DFT results

| Compound | Space group | System | Functional | Result |
|---|---|---|---|---|
| Ti3InN2 | P63/mmc | - | AM05 | average DOS within approximately ±0.4 eV of the Fermi level 0.523 states/eV per atom |
| TiAg<sub>2</sub> | P6/mmm | - | optB88-vdW | average DOS within approximately ±0.4 eV of the Fermi level 0.866 states/eV per atom |
| Cu2Co2PtMn | P4/mmm | - | LDA | average DOS within approximately ±0.4 eV of the Fermi level 1.242 states/eV per atom; spin polarization near the Fermi level -51.58 %; largest local spin magnetic moment μ<sub>spin</sub> 3.030 μ_B |
| 1T-WS2 | P-3m1 | - | GFN1-xTB (tight binding) | average DOS within approximately ±0.4 eV of the Fermi level 0.414 states/eV per atom; largest normal-mode wavenumber at the simulation cell's Brillouin-zone center 396.0 cm-1 |
| CsCl-type AuMg | - | - | r²SCAN | average DOS within approximately ±0.4 eV of the Fermi level 0.263 states/eV per atom; largest normal-mode wavenumber at the simulation cell's Brillouin-zone center 254.8 cm-1 |
| ordered Mg<sub>0.5</sub>Zn<sub>0.5</sub>ZrRh | Imma | - | HSEsol | average DOS within approximately ±0.4 eV of the Fermi level 0.433 states/eV per atom; ΔE<sub>mix</sub> vs. P4/nmm MgZrRh and P4/nmm ZnZrRh 3.695 meV atom⁻¹ |
| CoIr<sub>2</sub>NiSi<sub>2</sub> | I-4 | - | r²SCAN | average DOS within approximately ±0.4 eV of the Fermi level 0.720 states/eV per atom; largest normal-mode wavenumber at the simulation cell's Brillouin-zone center 464.8 cm-1; ΔE<sub>mix</sub> vs. P-4m2 Ir<sub>3</sub>NiSi<sub>2</sub> and P-4m2 Co<sub>3</sub>NiSi<sub>2</sub> 19.89 meV atom⁻¹ |
| Ni2P2Sm | Fmmm | +3% biaxial strain in (001), no Poisson relaxation | HSE03 | average DOS within approximately ±0.4 eV of the Fermi level 0.476 states/eV per atom; largest local spin magnetic moment μ<sub>spin</sub> 5.295 μ_B |
| Ge<sub>3</sub>Sc<sub>2</sub>SeTe<sub>5</sub> | R3m | - | r2SCAN+rVV10 | average DOS within approximately ±0.4 eV of the Fermi level 0.195 states/eV per atom |
| FeZnAl | Fmm2 | - | HSE | average DOS within approximately ±0.4 eV of the Fermi level 0.262 states/eV per atom; spin polarization near the Fermi level -20.89 %; largest local spin magnetic moment μ<sub>spin</sub> 2.270 μ_B |
| TaNb<sub>2</sub>Mo<sub>2</sub>Rh | I4mm | - | r2SCAN+SOC | average DOS within approximately ±0.4 eV of the Fermi level 0.648 states/eV per atom |
| MgPd<sub>2</sub>Au | C2/m | - | HSE | average DOS within approximately ±0.4 eV of the Fermi level 0.253 states/eV per atom |
| Mn<sub>4</sub>CN | Fdd2 | - | GGA-PBEsol | average DOS within approximately ±0.4 eV of the Fermi level 0.983 states/eV per atom; spin polarization near the Fermi level 22.21 %; polycrystalline shear modulus in the Voigt-Reuss-Hill approximation 116.7 GPa; Young's modulus (Voigt–Reuss–Hill average) 297.2 GPa; largest normal-mode wavenumber at the simulation cell's Brillouin-zone center 722.9 cm-1; largest local spin magnetic moment μ<sub>spin</sub> 1.663 μ_B |
| Ta<sub>2</sub>Fe<sub>3</sub>Ni | R-3m | - | GGA-PBEsol | average DOS within approximately ±0.4 eV of the Fermi level 1.067 states/eV per atom; spin polarization near the Fermi level 6.89 %; polycrystalline shear modulus in the Voigt-Reuss-Hill approximation 130.3 GPa; Young's modulus (Voigt–Reuss–Hill average) 333.5 GPa; single-crystal elastic constant C11 457.7 GPa; single-crystal elastic constant C12 178.2 GPa |
| Fe<sub>3</sub>GaPb<sub>2</sub> | P6/mmm | - | LDA | average DOS within approximately ±0.4 eV of the Fermi level 0.709 states/eV per atom; largest local spin magnetic moment μ<sub>spin</sub> 1.994 μ_B |
| V<sub>3</sub>Se<sub>2</sub> | I4/mmm | - | vdW-DF3-opt1 | average DOS within approximately ±0.4 eV of the Fermi level 0.777 states/eV per atom |